{"compound": "trigonal ordered Al₀.₅Ga₀.₅SiO₃", "space_group": "No. 157", "method": "GGA-PBEsol", "remark": "doubtful", "conduction-band effective mass [mₑ]": 0.41}
{"compound": "tetragonal CaSiN₂", "space_group": "No. 122", "system": "(110) surface plane, 5.5 Å film", "method": "r²SCAN", "ionization potential [eV]": 4.34}
{"compound": "triclinic ZnCrSF₅", "space_group": "No. 1", "system": "Ga_Zn (4-fold site), 1 in 4", "method": "rMS-RPBEl", "remark": "doubtful: it includes the strain energy of another functional's geometry", "energy of substitution [eV]": -0.83}
{"compound": "monoclinic V₂Mg₂O₇", "space_group": "No. 12", "system": "neutral Va_O (2-fold site), 33-atom cell", "method": "DFT-LDA", "remark": "doubtful", "calculated largest spacing between adjacent energy levels near the Fermi level [eV]": 2.385}
{"compound": "cubic Co₂Ta", "space_group": "No. 227", "system": "Re_Ta, 1 in 8", "method": "DFT-LDA", "density of states within about 0.4 eV of the Fermi energy [states/eV per atom]": 1.466, "maximum atom-resolved spin moment [μB]": 0.001}
{"compound": "hexagonal RuY₆Sb₂", "space_group": "No. 189", "system": "(101̄0) surface plane, 21.1 Å film", "method": "HSE", "E_vac − EF [eV]": 2.93}
{"compound": "tetragonal Cu₄O₃", "space_group": "No. 141", "system": "Ge_O (site 2 of 2), 8.33% Ge", "method": "r2SCAN+D3(BJ)", "density of states within about 0.4 eV of the Fermi energy [states/eV per atom]": 0.199, "spin polarization near the Fermi level [%]": -31.93, "net spin magnetization integrated over the cell [μB]": 5.966, "maximum atom-resolved spin moment [μB]": 0.621}
{"compound": "hexagonal In₂PtHf₆", "space_group": "No. 189", "system": "neutral Va_Hf (13-fold site), 27-atom cell, from the pure elements", "method": "r2SCAN+SOC", "E_form [eV]": 2.39}
{"compound": "Cd3Hg2S3Se2", "space_group": "C2", "system": "(100) surface, 18.8 Å film", "method": "HSE", "ionization potential [eV]": 6.46}
{"compound": "rhombohedral MoZrTi₂C₄", "space_group": "No. 160", "method": "v2-sregTM", "density of states within about 0.4 eV of the Fermi energy [states/eV per atom]": 0.284}
{"compound": "tetragonal Al₄La", "space_group": "No. 139", "system": "neutral Va_Al (5-fold site), 25-atom cell", "method": "BEEF-vdW", "density of states within about 0.4 eV of the Fermi energy [states/eV per atom]": 0.485}
{"compound": "monoclinic InLiP₂O₇", "space_group": "No. 4", "system": "Mg_Li, 1 in 6", "method": "r2SCAN+D4", "remark": "doubtful: the cell isn't fully relaxed", "calculated largest spacing between adjacent energy levels near the Fermi level [eV]": 3.663, "calculated energy gap between occupied and unoccupied states [eV]": 0.591}
{"compound": "cubic AgPt₇", "space_group": "No. 225", "system": "neutral Va_Ag, 32-atom cell", "method": "r²SCAN", "density of states within about 0.4 eV of the Fermi energy [states/eV per atom]": 1.131}
{"compound": "α-FeBiO₃", "system": "Au_Fe, 1 in 8", "method": "GGA-PBEsol", "energy of substitution [eV]": 3.99}
{"compound": "rhombohedral Sn₄SbP₂", "space_group": "No. 166", "system": "Al_Sn (6-fold site), 1 in 16", "method": "r2SCAN+rVV10", "density of states within about 0.4 eV of the Fermi energy [states/eV per atom]": 0.341}
{"compound": "orthorhombic Al₅Co₆Ti", "space_group": "No. 65", "system": "neutral Va_Al (site 2 of 3), 36-atom cell", "method": "r2SCAN+rVV10", "density of states within about 0.4 eV of the Fermi energy [states/eV per atom]": 0.436}
{"compound": "diaspore-type HGaO₂", "system": "(010) surface plane, 7.4 Å film", "method": "rev-vdW-DF2", "calculated smallest direct gap [eV]": 2.573, "measured": "HGaO2 (α, orthorhombic, Pnma): optical gap = 5.27 eV (direct allowed, sol-gel film on quartz annealed at 300 C, UV-VIS absorption)"}
{"compound": "monoclinic Cd₃LiKO₄", "space_group": "No. 8", "method": "r²SCAN", "calculated largest spacing between adjacent energy levels near the Fermi level [eV]": 1.140, "calculated energy gap between occupied and unoccupied states [eV]": 1.140}
{"compound": "monoclinic Rh₂Mo", "space_group": "No. 11", "method": "HSE", "density of states within about 0.4 eV of the Fermi energy [states/eV per atom]": 0.566}
{"compound": "trigonal Pt₂SrO₆", "space_group": "No. 162", "system": "neutral Va_Pt, 27-atom cell", "method": "r²SCAN", "density of states within about 0.4 eV of the Fermi energy [states/eV per atom]": 0.817}
{"compound": "Zr10Ga2Cd3In", "space_group": "Fmm2", "method": "r²SCAN", "density [g cm⁻³]": 7.258, "average nearest-neighbour interatomic distance [Å]": 2.857, "cell parameter a [Å]": 5.438, "cell parameter along the b axis [Å]": 15.85, "unit-cell edge length c [Å]": 15.97, "average distance from Cd to its 10 nearest neighbors [Å]": 3.075}
{"compound": "TiWCN", "space_group": "P3", "system": "neutral Ti vacancy (site 3 of 3), 36-atom cell", "method": "GGA-PBEsol", "density of states within about 0.4 eV of the Fermi energy [states/eV per atom]": 0.400}
{"compound": "monoclinic HgRbF₂Br", "space_group": "No. 11", "system": "(010) surface plane, 7.3 Å film", "method": "DFT-LDA", "electron affinity [eV]": 4.09}
{"compound": "rhombohedral Pb₂AlNaO₆", "space_group": "No. 146", "method": "r²SCAN", "cell parameter a [Å]": 5.406, "unit-cell edge length c [Å]": 14.47}
{"compound": "Sc5CoGa4", "space_group": "P4/mmm", "system": "(110) surface, 9.1 Å film", "method": "r²SCAN", "surface energy γ [J m-2]": 1.35}
{"compound": "tetragonal Al₃Rh", "space_group": "No. 136", "system": "neutral Rh_Al (8-fold site), 32-atom cell", "method": "HSE", "density of states within about 0.4 eV of the Fermi energy [states/eV per atom]": 0.177}
{"compound": "orthorhombic SnVS₄", "space_group": "No. 31", "system": "2D sheet, 1 layer", "method": "r2SCAN+rVV10", "net magnetic moment μ [μB per atom]": 0.17}
{"compound": "monoclinic GaI₂", "space_group": "No. 5", "system": "(100) surface plane, 16.5 Å film", "method": "HSE", "surface energy γ [J m-2]": 0.03}
{"compound": "CoPtNi2Al2", "space_group": "P4mm", "system": "Zn substituting for Co, 1 in 4", "method": "GGA-PBEsol", "energy of substitution [eV]": -0.08}
{"compound": "tetragonal NbBaAs", "space_group": "No. 129", "system": "neutral Baᵢ, 48-atom cell, from the pure elements", "method": "BEEF-vdW", "remark": "doubtful: it includes the strain energy of another functional's geometry", "E_form [eV]": 2.26}
{"compound": "hexagonal PdZrAs", "space_group": "No. 194", "system": "Y_Zr (site 1 of 2), 1 in 16", "method": "MS-B86bl", "calculated energy gap between occupied and unoccupied states [eV]": 0.000}
{"compound": "Sc4AsSe4", "space_group": "I4/m", "system": "(110) surface, 18.0 Å film", "method": "r2SCAN+rVV10", "remark": "doubtful: it includes the strain energy of another functional's geometry", "surface energy γ [J m-2]": 1.11}